Calculations on DB_Si (Ge2Si back-bond configuration) near the Si0.75Ge0.25(001)/SiO2/HfO2 interface (Si0.75Ge0.25 at the in-plane lattice constant of Si) (0.6 Å into the Si0.75Ge0.25 from interface 4, the lower (001) face of Si0.75Ge0.25 against SiO2, total charge 0, reaction: Si• + HCl → Si-Cl + H) with HSE06 (remark: one path at one site in one model; the released atom ends up bonded, not free; not checked against measurements) yield an initial-state energy, EIS, with the lone neutral dangling bond and HCl in the gas phase as the energy zero of 1.35 eV, an energy change from the isolated neutral dangling bond and gaseous HCl to the final state of 1.01 eV and an asymptotic reaction energy (separated reactants to separated products) of 1.52 eV.
With RPBE, we obtain for a Si dangling bond (backed by three Si, a centre of the Pb family) near the interface of SiO2/Si(110) (0.9 Å into the Si from interface 1, total charge 0, reaction: Si• + HCl → Si-Cl + H) (remark: one path at one site in one model; the released atom ends up bonded, not free; not checked against measurements) an initial-state energy, EIS, with the lone neutral dangling bond and HCl in the gas phase as the energy zero of 1.65 eV, a ΔETS vs. DB⁰ + HCl(g) of 1.85 eV, an energy change from the isolated neutral dangling bond and gaseous HCl to the final state of 0.68 eV and an asymptotic reaction energy (separated reactants to separated products) of 1.32 eV.
With HSE06, we obtain for a Si dangling bond (backed by three Si, a centre of the Pb family) near the interface of SiO2 on Si0.75Ge0.25(110) strained to the silicon lattice (0.9 Å into the Si0.75Ge0.25 from interface 1, total charge 0, reaction: Si• + HCl → Si-Cl + H) (remark: one path at one site in one model; the released atom ends up bonded, not free; not checked against measurements) an initial-state energy, EIS, with the lone neutral dangling bond and HCl in the gas phase as the energy zero of 1.11 eV, a ΔETS vs. DB⁰ + HCl(g) of 1.38 eV and an asymptotic reaction energy (separated reactants to separated products) of 0.83 eV.
With LC-ωPBE, we obtain for Si dangling bond with two Si and one O back bonds near the Si(001)/Al2O3 interface (0.6 Å into the Si from interface 1, the upper (001) face of Si against Al2O3, total charge 0, reaction: Si• + HCl → Si-Cl + H) (remark: one path at one site in one model; the released atom ends up bonded, not free; not checked against measurements) an initial-state energy, EIS, with the lone neutral dangling bond and HCl in the gas phase as the energy zero of 1.46 eV and an asymptotic reaction energy (separated reactants to separated products) of 0.90 eV.
Calculations on a C dangling bond (backed by three C, a C on a Si site of the top layer) near the interface of SiO2 on the polar faces of 4H-SiC (model 4) (0.9 Å into the 4H-SiC from interface 1, the Si face, (0001), of 4H-SiC against SiO2, total charge 0, reaction: C• + HCl → C-Cl + H) with RPBE (remark: one path at one site in one model; not checked against measurements) yield an initial-state energy, EIS, with the lone neutral dangling bond and HCl in the gas phase as the energy zero of 1.72 eV, a ΔETS vs. DB⁰ + HCl(g) of 3.12 eV, an energy change from the isolated neutral dangling bond and gaseous HCl to the final state of 3.07 eV and an asymptotic reaction energy (separated reactants to separated products) of 2.73 eV.
Calculations on silicon dangling bond with two N neighbors and one O neighbor, near the interface between Si(001) and Si2N2O (3.5 Å into the amorphous Si2N2O from interface 1, total charge 0, reaction: Si• + HCl → Si-Cl + H) with r2SCAN (remark: one path at one site in one model; an end point may not be fully relaxed; the path dips below its start; not checked against measurements) yield an initial-state energy, EIS, with the lone neutral dangling bond and HCl in the gas phase as the energy zero of 1.01 eV.
With HISS, we obtain for trivalent Si center back-bonded to two Si atoms and one O atom near the interface of Si(001)/SiO2/HfO2 (0.6 Å into the Si from interface 1, the upper (001) face of Si against SiO2, total charge 0, reaction: Si• + HCl → Si-Cl + H) (remark: one path at one site in one model; the released atom ends up bonded, not free; not checked against measurements) an initial-state energy, EIS, with the lone neutral dangling bond and HCl in the gas phase as the energy zero of 0.72 eV, a ΔETS vs. DB⁰ + HCl(g) of 1.32 eV and an asymptotic reaction energy (separated reactants to separated products) of 0.61 eV.
Calculations on the •Ge≡O3 defect near the GeO2/Ge(001) interface (3.7 Å into the amorphous GeO2 from interface 2, total charge 0, reaction: Ge• + HCl → Ge-Cl + H) with LC-ωPBE (remark: one path at one site in one model; the released atom ends up bonded, not free; an end point may not be fully relaxed; the path dips below its start; not checked against measurements) yield an initial-state energy, EIS, with the lone neutral dangling bond and HCl in the gas phase as the energy zero of -0.03 eV.
With HSE06, we obtain for a silicon dangling bond back-bonded to three oxygen atoms near the interface of SiO2 with Si0.5Ge0.5(001) coherently strained to Si (3.6 Å into the amorphous SiO2 from interface 2, total charge 0, reaction: Si• + HCl → Si-Cl + H) (remark: one path at one site in one model; an end point may not be fully relaxed; not checked against measurements) an initial-state energy, EIS, with the lone neutral dangling bond and HCl in the gas phase as the energy zero of 0.11 eV, a ΔETS vs. DB⁰ + HCl(g) of 0.51 eV, an energy change from the isolated neutral dangling bond and gaseous HCl to the final state of -0.27 eV and an asymptotic reaction energy (separated reactants to separated products) of -0.37 eV.
With r2SCAN+rVV10, we obtain for a Si dangling bond (backed by two N and one O) near the interface of Si4O5N2 on Si(001) (1.9 Å into the amorphous Si4O5N2 from interface 1, total charge 0, reaction: Si• + HCl → Si-Cl + H) (remark: one path at one site in one model; an end point may not be fully relaxed; not checked against measurements) an initial-state energy, EIS, with the lone neutral dangling bond and HCl in the gas phase as the energy zero of -0.55 eV, a ΔETS vs. DB⁰ + HCl(g) of 0.30 eV, an energy change from the isolated neutral dangling bond and gaseous HCl to the final state of -0.22 eV and an asymptotic reaction energy (separated reactants to separated products) of -0.08 eV.